Calculated properties

We ran optB88-vdW on rev-vdW-DF2 geometries on an ordered monolayer of the alkyne C14H26 (R-C≡CH → RCC* + ½ H2, R = dodecyl) on adsorbate-free Cu(100) surface (3.94 × 10¹⁴ molecules/cm², 1 per cell) (remark: not checked against measurements) and found that its SAM formation energy per molecule vs the unfunctionalized surface and gas-phase precursor (negative if exothermic) is -2.34 eV.
When an ordered monolayer of the alcohol C8H18O (R-OH → RO* + H*, R = octyl, H* on a surface anion) on bare monoclinic WO3(001) substrate (3.69 × 10¹⁴ molecules/cm², 2 per cell) is calculated with optB88-vdW on rev-vdW-DF2 geometries (remark: not checked against measurements; protons moved, so the layer isn't quite the equation's product), the SAM formation energy per molecule vs the unfunctionalized surface and gas-phase precursor (negative if exothermic) is -2.14 eV.
When an ordered monolayer of the thiol C12H26S (R-SH → RS* + ½ H2, R = dodecyl) on adsorbate-free W(110) surface (3.54 × 10¹⁴ molecules/cm², 1 per cell) is calculated with r²SCAN+rVV10 on rev-vdW-DF2 geometries (remark: not checked against measurements), the SAM formation energy per molecule vs the unfunctionalized surface and gas-phase precursor (negative if exothermic) is -3.51 eV and the work function of the bare surface is 5.02 eV.
We ran BEEF-vdW on rev-vdW-DF2 geometries on an ordered monolayer of the phosphonic acid C10H6F17O3P (R-PO(OH)2 → RPO3H* + H*, R = 1H,1H,2H,2H-perfluorodecyl, H* on a surface anion) on bare α-Al2O3(0001) (2.04 molecules per nm², 2 per cell) (remark: not checked against measurements; protons moved, so the layer isn't quite the equation's product; includes a rearrangement of the surface) and found that its SAM formation energy per molecule vs the unfunctionalized surface and gas-phase precursor (negative if exothermic) is -4.66 eV.
We ran rev-vdW-DF2 on an ordered monolayer of the alkyne C20H38 (Si-H* + R-C≡CH → Si-CH=CHR*, R = octadecyl) on H/Si(111) (1 ML, on-top sites) (5.21 × 10¹⁴ molecules/cm², 2 per cell) (remark: not checked against measurements) and found that its SAM formation energy per molecule vs the unfunctionalized surface and gas-phase precursor (negative if exothermic) is -2.74 eV and its area-normalised energy of reaction between the uncoated substrate and the vapour (negative when exothermic) is -14.3 eV/nm².
We ran r²SCAN+rVV10 on rev-vdW-DF2 geometries on an ordered monolayer of the aminosilane C15H35NOSi (O-H* + R-SiMe2(NMe2) → O-SiMe2R* + HNMe2, R = 11-hydroxyundecyl) on (0001) face of α-quartz (SiO2) carrying 9.7 geminal silanol groups per square nanometre (3.25 × 10¹⁴ molecules/cm², 2 per cell) (remark: not checked against measurements) and found that its SAM formation energy per molecule vs the unfunctionalized surface and gas-phase precursor (negative if exothermic) is -1.15 eV.
We ran r²SCAN+rVV10 on rev-vdW-DF2 geometries on an ordered monolayer of the alcohol C18H38O (R-OH → RO* + H*, R = octadecyl, H* on a surface anion) on bare anatase TiO2(101) slab (2.58 × 10¹⁴ molecules/cm², 1 per cell) (remark: not checked against measurements; protons moved, so the layer isn't quite the equation's product) and found that its SAM formation energy per molecule vs the unfunctionalized surface and gas-phase precursor (negative if exothermic) is -2.56 eV.
When an ordered monolayer of the sulfonic acid C6H6O3S (R-SO3H → RSO3* + H*, R = phenyl, H* on a surface anion) on bare monoclinic HfO2(-111) substrate (2.29 × 10¹⁴ molecules/cm², 1 per cell) is calculated with r²SCAN+rVV10 on rev-vdW-DF2 geometries (remark: not checked against measurements), the SAM formation energy per molecule vs the unfunctionalized surface and gas-phase precursor (negative if exothermic) is -3.87 eV.